Simulation summary

| crystal | system | method | remark | result |
|---|---|---|---|---|
| gadolinium-doped Hf$_{0.5}$Zr$_{0.5}$O$_{2}$, monoclinic P21/c polymorph, 12.5% cation-site substitution, 3.12% of O sites vacant as compensation | lattice-matched to the polar phase's (001) plane under +2% biaxial strain, own minimum-energy orientation, cation disorder from a single Hf$_{14}$Zr$_{14}$Gd$_{4}$O$_{62}$ SQS | r²SCAN+rVV10 | not checked against measurements | shortest pseudocubic lattice parameter 5.174 Å; intermediate pseudocubic lattice parameter 5.189 Å; max(a$_{pc}$, b$_{pc}$, c$_{pc}$) 5.373 Å |
| O(2×1)/Mo(110) with threefold-hollow adsorption at θ_O = 0.5 | C atom (bonded to 2 H, N and C) of intact adsorbed BuNH2, 0.89 nm⁻² coverage | PBEsol ΔSCF on r²SCAN+rVV10 geometries | its lab check passed, but had no case like this | binding energy of the C 1s photoemission line (zero at the Fermi level, calibrated using one measured line) 285.84 eV |
| amorphous In-Zn oxide (In:Zn = 1:2) | O atom (bonded to 2 In and 2 Zn; 3.00 Å from the defect) at an O vacancy (charge +2; the missing O was bonded to 3 In and 2 Zn; nearest metals Zn at 2.2 Å, In at 2.4 Å, In at 2.4 Å, Zn at 2.4 Å and In at 2.6 Å) | DFT (r2SCAN) | such values missed their lab check; a learned potential made the glass | ¹⁷O quadrupolar coupling constant C_Q 1.62 MHz; electric field gradient asymmetry parameter 0.69 |
| Ni in place of one Si atom in the top plane of the Si-terminated CoSi2(111) surface | Ni relaxes off the site | RPBE on rescaled rev-vdW-DF2 geometries | the same calculation in rev-vdW-DF2 missed its lab check on pure metals; the thin clean slab is slightly more stable with its upper planes slid | substitutional defect formation energy E$_{f}$ (μ_Ni from ferromagnetic bulk Ni, μ_Si from bulk Si) 0.23 eV; segregation energy ΔE$_{seg}$ referenced to a like site 6.1 Å beneath the surface (negative values favour this site) -0.40 eV |
| baddeleyite-type HfO$_{2}$ | substitutional Al on the Hf site, charge 0, spin 1/2, about C1 symmetry, nucleus: Hf with 7 O at 2.03 to 2.29 Å, 2.29 Å from the atom with the most spin | DD-PBE0 on HSE06 geometries | a lower, rearranged state exists | site spin magnetisation (Voronoi-cell integration) -0.009 electrons |
| gas-phase oxidative addition IrCp(CO) + Si2H6 → Ir(SiH3)2Cp(CO) | - | ωB97X-D3(BJ) | - | ΔS of reaction at 1 bar and 298 K -187.2 J/(mol K); ΔZPVE from reactants to products 11.9 kJ/mol |
| amorphous SiCN:H dielectric whose H atomic fraction is 39% (represented by Si$_{36}$N$_{22}$C$_{28}$H$_{54}$) | reaction Si-C + H2O → Si-OH + H-C of one molecule with one Si-C bond, local geometry of one 1.91 Å bond selected for an energetically low transition state: target Si linked to 1 N and 3 C, outgoing C to 4 Si with back bonds at 99°, 102° and 108° to the reacting bond | rev-vdW-DF2 on r²SCAN+rVV10 geometries | not checked against measurements; the glass is a bond-switching model | energy of the unreacted molecule adjacent to the bond vs. the isolated molecule and guest-free glass -0.17 eV |
| near-interface oxygen vacancy in the Al$_{2}$O$_{3}$/In-terminated InP(001) stack | 0.1 Å into the amorphous Al2O3 from interface 1, the upper cation-terminated (001) face of InP against Al2O3, total charge +1, reaction: H in the O vacancy → the vacancy + H on a nearby anion | HISS + transition-state theory with a kT/h prefactor | one path at one site in one model; not checked against measurements | log10(k$_{f}$/s⁻¹) with zero-point energy correction at 125 °C -5.0; log10(k$_{f}$/s⁻¹) with zero-point energy correction at 400 °C 2.5 |
| gas-phase silyl group transfer between ZrCl$_{4}$ and SiHCl$_{3}$ producing Zr(SiCl$_{3}$)Cl$_{3}$ and HCl | - | CCSD(T)//ωB97X-D3(BJ) | not checked against measurements | H(products) − H(reactants) at 298 K 190.2 kJ/mol |
| CO$_{2}$(ads) → CO(ads) + O(ads) on CoAl(110) with mixed Al/Co termination | - | rev-vdW-DF2 | this method missed its lab check | forward activation barrier from the adsorbed reactant 0.24 eV; transition-state energy relative to the gas-phase reactant -0.66 eV |
| amorphous In-Ga-Zn oxide (In:Ga:Zn = 2:1:1) | O atom (bonded to 1 In and 2 Ga; 3.35 Å from the defect) at an O vacancy (charge +2; the missing O was bonded to 1 In, 1 Ga and 2 Zn; nearest metals Zn at 1.9 Å, Ga at 2.0 Å, In at 2.0 Å, Zn at 2.7 Å and Zn at 3.7 Å) | DFT (r2SCAN) | such values missed their lab check; a learned potential made the glass; includes a lasting rearrangement of the glass | ¹⁷O quadrupolar coupling constant C_Q 4.96 MHz; electric field gradient asymmetry parameter 0.89 |
| O_i in a melt-quenched a-InGaZnO$_{4}$ model, dT/dt = -3 K/ps during the quench | at a site where it rests at charge 0 as a peroxide ion, with O bonded to In at 2.19 Å, In at 2.22 Å, Zn at 2.26 Å, and O bonded to Ga at 2.10 Å, Zn at 2.11 Å | DFT (r2SCAN) | a learned potential made the glass; not checked against measurements, and a related check on crystals missed; a single hole may be bound too weakly; one site in one model | effective correlation energy U -0.19 eV |
| clean (110) surface of tungsten | reaction Mo(CO)6 → Mo(CO)5* + CO* at a full inhibitor layer of 2,2,6,6-tetramethyl-3,5-heptanedione (enol) (bound by Hthd → C11H19O2* + ½ H2; 1.3 per nm²), 1.48 nm² periodic slab, gas held at 10 Pa | transition-state theory on r²SCAN+rVV10 | not checked against measurements; from a constrained structure, not a true saddle; the rate leaves out the wait in a deeper state, so may be far too fast; the top may be a constrained point on the way into the layer; with estimated vibrations | lg(k$_{rev}$/s⁻¹), T = 250 °C -29.7; log10 of the reactive uptake coefficient at 250 °C -11.5 |
| alpha-GeSe | substitutional Ti on the Ge site | r²SCAN+rVV10 | this charge state isn't settled | minimum Ti–Se interatomic distance in charge state -1 2.63 Å; distance of the Ti atom from the lattice site, charge -1 0.82 Å |
| MoCl$_{4}$(a) + Si(a) → MoCl$_{3}$(a) + SiCl(a) on Mo$_{3}$Si(110) (Si-terminated) | - | rev-vdW-DF2 | - | Mo–Cl distance in the transition state, breaking bond 3.43 Å; forming Cl-Si bond distance at the TS 2.50 Å; magnitude of the TS imaginary frequency with the slab atoms held fixed 41 cm-1; net Bader charge of the adsorbate at the transition state -1.11 e; ZPE correction to E$_{a}$,fwd -0.01 eV |
| amorphous SiO2 with 4.1 OH per nm² | reaction O-H* + O-SiH2I* → (O)2SiH2* + HI (later ligand exchange; following O-H* + SiH2I2 → O-SiH2I* + HI; the grafted Si is bonded to one O of the surface), 1.45 nm² cell | HSE06-D3(BJ)//r²SCAN+rVV10 | not checked against measurements; one patch of a glass that a learned potential made | ΔE to the non-interacting products (reaction energy) 0.31 eV; reaction energy with products still adsorbed -0.03 eV; E$_{des}$ (product) 0.34 eV |
| P21/c-phase Hf$_{0.5}$Zr$_{0.5}$O$_{2}$ with 6.25% of cation sites Gd, 6.25% of cation sites Sc and 3.12% of O sites vacant to compensate charge | fully relaxed Hf$_{14}$Zr$_{14}$Gd$_{2}$Sc$_{2}$O$_{62}$ supercell, one special quasi-random structure | HSE06 on r²SCAN+rVV10 geometries | not checked against measurements; the polar phase is strongly distorted; 4f levels left out | ΔE$_{HOMO}$ relative to the polar Pca2_1 phase, aligned at the anions 0.00 eV; CBM position referenced to the CBM of the polar Pca21 phase, using anion alignment -0.25 eV |
| Σ17 (410)[001] symmetric tilt grain boundary in bcc Ta | - | PBEsol+SOC + Landauer transport | the same calculation in r2SCAN missed its lab check | RA 0.592 fΩ m²; 1 − T̄ (T̄ = mean electron transmission probability) 51.7 %; G/A (Landauer) 0.8722 ×10¹⁵ S/m² |
| oxygen vacancy near the a-HfO$_{2}$/a-InGaZn$_{4}$O$_{7}$ interface | 5.4 Å into the amorphous HfO2 from interface 1, total charge +2, reaction: H in the O vacancy + H on a nearby anion → the vacancy + H2 | r²SCAN + transition-state theory with a kT/h prefactor | one path at one site in one model; not checked against measurements | log10(k$_{f}$/s⁻¹) with zero-point energy correction at 125 °C -0.1; log10(k$_{f}$/s⁻¹) with zero-point energy correction at 400 °C 5.4; log10(k$_{rev}$/s⁻¹) with zero-point energy correction at 125 °C 9.7; log10(k$_{rev}$/s⁻¹) with zero-point energy correction at 400 °C 11.3 |
| a-In–Ga–Zn–O with cation ratio In:Ga:Zn = 1:1:2 | O atom (neighbours Zn at 2.00 Å (which has 5 O), Zn at 2.05 Å (4 O), In at 2.10 Å (5 O), In at 2.12 Å (5 O); H at 2.23 Å; 2.23 Å from the defect) at interstitial H (charge -1; as H on metal; nearest metals Ga at 1.6 Å, Zn at 1.9 Å, Zn at 2.3 Å, In at 3.0 Å and Zn at 3.2 Å) | DFT (r2SCAN) | not checked against measurements; a learned potential made the glass; usually not the lowest form at this charge; includes a lasting rearrangement of the glass; without the cell's charged background, about 0.2 eV higher per unit of positive charge; with the core hole its sign may differ | O 1s binding energy shift in the initial-state approximation, relative to the O mean in the pristine film 0.07 eV; initial-state O 1s core-level binding energy shift relative to the same atom in the defect-free structure -0.76 eV |
| three-Al-backed N dangling-bond trap near the Al$_{2}$O$_{3}$-on-Al$_{0.25}$Ga$_{0.75}$N(0001) interface | 1.1 Å into the Al0.25Ga0.75N from interface 2, the N face, (000-1), of Al0.25Ga0.75N against Al2O3, total charge 0, reaction: N• + H2 → N-H + H | HISS | one path at one site in one model; the start was held apart, and is no minimum; the H2 is bound to the site; the released atom ends up bonded, not free; not checked against measurements | reaction energy -0.75 eV |
| gas-phase reaction AuMe3(C2Me2) → AuMe3 + butyne | C2Me2: 2-butyne, butyne: 2-butyne | a collision-limit estimate on ωB97M-V//PBE0-D3(BJ) | not checked against measurements | upper limit of log10 k∞ (k∞ in s⁻¹) at 200 °C 8.9; upper limit of log10 k∞ (k∞ in s⁻¹) at 300 °C 10.5; upper limit of log10 k∞ (k∞ in s⁻¹) at 400 °C 11.6 |
| β-Si$_{3}$N$_{4}$ | As interstitial defect, q = +2, S = 1/2, n$_{def}$ = 1 × 10²⁰ cm⁻³, T = 300 K, RTA solution, no scattering by free electrons or holes | r²SCAN + T-matrix and Boltzmann transport | this method missed its lab check on dopants that give free carriers; the defect's scattering is probably a little low; leaves out scattering by the defect's spin or reorientation; this method makes the pure crystal's conductivity far too high; rough, as an atom is too loosely held to be harmonic | phonon frequency at 50% thermal conductivity accumulation 4.5 THz; MFP at the 50% point of the phonon thermal conductivity accumulation function 230 nm |
| the reaction CO2* → CO* + O* on N/Ti-terminated TiN(100) | - | harmonic transition-state theory on optB88-vdW//rev-vdW-DF2 | the same calculation in rev-vdW-DF2 missed its lab check on barriers | log10 of the rate constant of the forward reaction in s⁻¹ at 200 °C 9.7; log10 of the rate constant of the forward reaction in s⁻¹ at 300 °C 10.5; log10 of the rate constant of the forward reaction in s⁻¹ at 400 °C 11.1; base-10 logarithm of the per-site reverse rate constant in s⁻¹ at 300 °C and unit coverages 7.7; log₁₀ of the surface reaction probability per collision from the gas phase at 300 °C 0.0 |